Simulation summary

Compound; Symmetry; Theory; Result
Ir2InGa2; P4/mbm; r2SCAN meta-GGA; "first-neighbor distance r(Ir–Ga) 2.59 Å; first-neighbor distance r(Ir–In) 2.79 Å"
Sn2TeSe2; R-3m; r2SCAN+rVV10; "first-neighbor distance r(Sn–Se) 2.77 Å; first-neighbor distance r(Sn–Te) 3.09 Å"
InGaAl2Br8 (indium gallium aluminum bromide); P-3m1; r2SCAN+rVV10; "first-neighbor distance r(Al–Br) 2.27 Å; first-neighbor distance r(Ga–Br) 3.07 Å; first-neighbor distance r(In–Br) 3.37 Å"
Sr2InNpS6; P21/c; r2SCAN+rVV10; "first-neighbor distance r(Np–S) 2.58 Å; first-neighbor distance r(In–S) 2.59 Å; first-neighbor distance r(Sr–S) 2.96 Å"
Cu2Mn3Cr(PO4)6; P1; r2SCAN+U; "first-neighbor distance r(P–O) 1.50 Å; first-neighbor distance r(Mn–O) 1.83 Å; first-neighbor distance r(Cr–O) 1.93 Å; first-neighbor distance r(Cu–O) 2.00 Å"
ZrFe4Sn intermetallic; F-43m; r2SCAN meta-GGA; "nearest-neighbour Fe–Fe distance 2.48 Å; first-neighbor distance r(Zr–Fe) 2.94 Å; first-neighbor distance r(Fe–Sn) 2.95 Å"
Rb3Na3MgBr8 (rubidium sodium magnesium bromide); R-3m; r2SCAN+rVV10; "first-neighbor distance r(Mg–Br) 2.73 Å; first-neighbor distance r(Na–Br) 2.96 Å; first-neighbor distance r(Rb–Br) 3.35 Å"
CaSnO2S; P4mm; r2SCAN meta-GGA; "first-neighbor distance r(Sn–O) 2.06 Å; first-neighbor distance r(Sn–S) 2.36 Å; first-neighbor distance r(Ca–O) 2.38 Å"